First-principles data

- IrAl (CsCl prototype), Σ5 (310)[001] symmetric tilt GB, Ni on Ir site, substituting on the most open Ir site, one solute atom per 0.85 nm²: DFT-r2SCAN (remark: not checked against measurements) ΔE_seg from a substitutional site in bulk IrAl (negative = attractive) 0.35 eV
- Cu substitution for Ir at the coincidence-lattice interface between IrAl(110) and O-terminated α-quartz SiO2(0001), substituting on the most open Ir site, one solute atom per 1.27 nm², matched at 10:6 surface cells, rotated by 0°, SiO2 strained by 1.4% and -0.6%: DFT-r2SCAN (remark: not checked against measurements; an idealized interface, with no sites tried inside the SiO2; the partner has distorted; the host has moments that may be an artifact) ΔE_seg from a substitutional site in bulk IrAl (negative = attractive) -2.13 eV